NaCr2Te4 (P2/m)
functional: r²SCAN
bulk elastic modulus: 28 GPa

La2CuInSe5 (Pnma)
functional: r²SCAN
formation energy per atom: -1.55 eV/atom

CuMg2InS4 (I-42m)
functional: r²SCAN
r2SCAN phonon thermal conductivity in the a direction at room temperature from Boltzmann transport theory: 8.99 W/mK
component of the lattice thermal conductivity tensor along b at room temperature (DFT-r2SCAN, BTE): 8.99 W/mK
c-axis phonon thermal conductivity κph at room temperature (Boltzmann transport equation, r²SCAN meta-GGA): 6.73 W/mK
phonon mean-free-path at a normalised accumulated thermal conductivity of 0.5 at room temperature (Peierls–Boltzmann equation, r²SCAN): 123.4 nm
mean κ_lat at room temperature with no phonon–isotope scattering (r2SCAN phonon BTE): 8.30 W/mK
4-phonon to total scattering rate ratio for heat-carrying modes (phonon BTE, r2SCAN, 300 K): 15.7 %

Ag2InAlSe2S2 (C2)
functional: HSE
calculated smallest direct band-gap energy Eg,dir: 1.95 eV
calculated Eg (with SOC): 1.92 eV

TiGeO4 (Cmmm)
functional: r²SCAN
maximum directional lattice thermal conductivity at room temperature from the Boltzmann transport equation with r2SCAN: 27.50 W/mK
increase in κL from natural abundance to isotopically pure at room temperature in r2SCAN: 1.6 %

Sc4TiN5 (I4/m)
functional: anisotropic Eliashberg theory in r²SCAN
Tc (anisotropic Eliashberg, r2SCAN, any SOC correction included): 0.3 K

Na4Au3Al (R3m)
functional: r²SCAN
V/N: 19.6 Å3/atom

(114)-oriented HfZrTi2Sb2 surface (I4mm)
functional: r²SCAN
surface energy: 1.46 J/m2